formula  symmetry  case  theory  calculated minimum vertical band gap [eV]
TlAgTe  #62  -  B1WC  1.381
Be2Si2P3Sb  #5  -  HSEsol  1.383
InAl2BN4  P-42m  +3.6% uniaxial strain along [001]  revTPSS  2.062
AlGaAs2  #156  +1% biaxial strain in the (0001) plane  HSE06 hybrid DFT  1.458